DFT results

[HSE06] trigonal N1 Ti1 V1 (P3m1), point defect v_N⁰, 27 atoms per supercell: average DOS within approximately ±0.4 eV of the Fermi level = 0.361 states/eV per atom
[PBEsol] tetragonal Au4 Bi1 Sb1 Sr4 (P4/m): cell volume per atom = 27.2 A^3/atom
[r²SCAN] monoclinic Al8 As2 P3 Sb3 (Cm), point defect Si_As (site 1 of 2), 1 out of 4: lattice parameter a = 27.07 Å, unit-cell edge length b = 4.043 Å, lattice parameter c = 7.115 Å, ⟨dNN⟩ (dopant site, 4-fold coordination) = 2.423 Å, lattice volume change on a per-atom basis = -0.069 %
[MACE-MPA-0 (machine-learned potential)] Sc5IrNi4 (P4/mmm), (110) surface, 8.8 Å film: surface formation energy = 1.20 J/m^2